h-BN [P63/mmc], C on B's site next to a vacancy of B, at the measured lattice, charge 0, spin 1, about Cs symmetry, nucleus: B with 3 N at 1.39 to 1.47 Å, 3.95 Å from the atom with the most spin
functional: HSE06
remark: not fully relaxed
boron-11 quadrupole coupling constant (QCC): 3.38 MHz
asymmetry parameter η: 0.19
spin density integrated over the atom's Voronoi cell: -0.002 electrons
spin-up minus spin-down s occupation in the atom's PAW sphere: -0.002 electrons
p-projected spin magnetization within the atom's PAW sphere: -0.007 electrons